DFT results

[mBEEF] TiTaC2 [No. 99], vanadium dopant on a Ta site (site 3 of 3), 1/12 substitution: density of states within about 0.4 eV of the Fermi level = 0.285 states/eV per atom
[PBEsol] Mn3Sn2Se2 [No. 166], As dopant on a Sn site (12-fold site), 1/8 substitution: density of states within about 0.4 eV of the Fermi level = 0.588 states/eV per atom, spin polarisation near the Fermi level = -15.47 %, net spin moment of the cell = 21.83 μB, largest spin moment on one atom = 1.945 μB
[HSE06] NbV2Mo [No. 123], neutral Nb on the Mo site, calculated in a cell of 32 atoms: density of states within about 0.4 eV of the Fermi level = 1.099 states/eV per atom
[HSE06] Ba2Mg4In3Ga [No. 21]: density of states within about 0.4 eV of the Fermi level = 0.537 states/eV per atom
[PBEsol] RuNi3Si4 [No. 146], neutral Si vacancy (next to 5 Ni, 2 Ru and 6 Si), calculated in a cell of 32 atoms: density of states within about 0.4 eV of the Fermi level = 0.303 states/eV per atom
[PBEsol] Ti2TaSn [No. 131], neutral Ti on the Ta site, calculated in a cell of 32 atoms: density of states within about 0.4 eV of the Fermi level = 1.399 states/eV per atom
[PBEsol] D022 TiAl3 [No. 139], Fe dopant on a Ti site, 1/9 substitution: density of states within about 0.4 eV of the Fermi level = 0.455 states/eV per atom, spin polarisation near the Fermi level = 1.32 %, net spin moment of the cell = 1.905 μB, largest spin moment on one atom = 1.669 μB
[HSE06] Sc5InAl2 [I4/mcm], neutral In-on-Sc antisite (12-fold site), 32-atom cell: density of states within about 0.4 eV of the Fermi level = 0.655 states/eV per atom
[HISS] gamma2-Mn5Al8 [No. 160], W dopant on a Mn site (next to 7 Al and 5 Mn), 1/10 substitution: density of states within about 0.4 eV of the Fermi level = 0.333 states/eV per atom, spin polarisation near the Fermi level = -14.79 %, net spin moment of the cell = 30.68 μB, largest spin moment on one atom = 3.891 μB
[rVV10] phi-Mn3Al10: density of states within about 0.4 eV of the Fermi level = 0.518 states/eV per atom, spin polarisation near the Fermi level = 8.59 %, largest spin moment on one atom = 0.762 μB
[r2SCAN-L] CuGeAsTe [R3m], neutral As interstitial, 28-atom cell: density of states within about 0.4 eV of the Fermi level = 0.381 states/eV per atom
[HSE06] AmBi [R-3m]: density of states within about 0.4 eV of the Fermi level = 0.789 states/eV per atom, largest spin moment on one atom = 6.532 μB
[PBEsol] CoNi3Ge2Si2 [No. 38]: density of states within about 0.4 eV of the Fermi level = 0.275 states/eV per atom
[r2SCAN+rVV10] V3Mn4Si [No. 166], Sn dopant on a Si site, 1/4 substitution (remark: doubtful): density of states within about 0.4 eV of the Fermi level = 0.588 states/eV per atom, spin polarisation near the Fermi level = 19.76 %, net spin moment of the cell = 16.44 μB, largest spin moment on one atom = 2.569 μB
[PBEsol] orthorhombic La2CoO4, S dopant on an O site (6-fold site), 1/16 substitution (remark: doubtful): density of states within about 0.4 eV of the Fermi level = 0.336 states/eV per atom, spin polarisation near the Fermi level = -48.62 %, net spin moment of the cell = 5.801 μB
[r2SCAN+rVV10] Fe2Pd9Ni [No. 123], neutral Ni vacancy, calculated in a cell of 48 atoms: density of states within about 0.4 eV of the Fermi level = 0.790 states/eV per atom, spin polarisation near the Fermi level = -42.25 %, largest spin moment on one atom = 3.563 μB
[WC] Au5Ag [No. 187], Pt dopant on an Ag site, 1/4 substitution (remark: doubtful): density of states within about 0.4 eV of the Fermi level = 0.350 states/eV per atom
[r²SCAN] TiRu2IrCo4 [No. 12]: density of states within about 0.4 eV of the Fermi level = 1.175 states/eV per atom
[r²SCAN] Ba2Cu4SnGe3 [P-4m2], neutral Ba vacancy, 30-atom cell: density of states within about 0.4 eV of the Fermi level = 0.482 states/eV per atom
[r2SCAN+rVV10] V3Rh5 [No. 38]: density of states within about 0.4 eV of the Fermi level = 0.952 states/eV per atom
[r²SCAN] SrMgHfPt2 [No. 119], Au dopant on a Pt site, 1/10 substitution: density of states within about 0.4 eV of the Fermi level = 0.647 states/eV per atom
[HSE06] Ta7VC8 [P-1], N substituting for C (site 4 of 4), 1 in 16: density of states within about 0.4 eV of the Fermi level = 0.263 states/eV per atom
[OFR2] Au3In [No. 221] (remark: doubtful): density of states within about 0.4 eV of the Fermi level = 0.347 states/eV per atom
[LDA] NbCrGaC [No. 186], Se dopant on a C site, 1/8 substitution: density of states within about 0.4 eV of the Fermi level = 0.714 states/eV per atom
[r²SCAN] BaHfAs2 [No. 12]: density of states within about 0.4 eV of the Fermi level = 0.145 states/eV per atom, shear modulus (Hill average) = 43.59 GPa, Young's modulus (Hill average) = 108.2 GPa, Poisson's ratio (Hill average) = 0.240, longitudinal speed of sound in a polycrystal = 4.191 km/s, transverse speed of sound in a polycrystal = 2.449 km/s
[r²SCAN] YIn3 [No. 12], neutral In on the Y site (site 2 of 2), calculated in a cell of 36 atoms: density of states within about 0.4 eV of the Fermi level = 0.402 states/eV per atom
[PBEsol] Pd8GaGe2 [No. 71]: density of states within about 0.4 eV of the Fermi level = 0.361 states/eV per atom, shear modulus (Hill average) = 56.80 GPa, Young's modulus (Hill average) = 154.2 GPa, Poisson's ratio (Hill average) = 0.357
[r2SCAN+D3(BJ)] Ba3Sr2Sb3 [No. 193], neutral Ba on the Sr site, calculated in a cell of 32 atoms: density of states within about 0.4 eV of the Fermi level = 0.377 states/eV per atom
[r²SCAN] Fe3AuO [No. 63], S dopant on an O site, 1/6 substitution: density of states within about 0.4 eV of the Fermi level = 0.482 states/eV per atom, spin polarisation near the Fermi level = -58.31 %, net spin moment of the cell = 57.13 μB, largest spin moment on one atom = 3.240 μB
[r2SCAN+rVV10] τ-MnAl [P4/mmm]: density of states within about 0.4 eV of the Fermi level = 0.515 states/eV per atom, spin polarisation near the Fermi level = -41.40 %, largest spin moment on one atom = 2.826 μB; vs experiment: MnAl (τ, P4/mmm): ordered moment = 1.94 μB (for Mn)
[r2SCAN+D3(BJ)] ZrTi4Se10 [No. 164]: density of states within about 0.4 eV of the Fermi level = 0.290 states/eV per atom
[r2SCAN+rVV10] ZrFeCo4 [No. 216], Zn dopant on a Fe site, 1/4 substitution: density of states within about 0.4 eV of the Fermi level = 0.907 states/eV per atom, spin polarisation near the Fermi level = -55.56 %, net spin moment of the cell = 31.36 μB, largest spin moment on one atom = 3.102 μB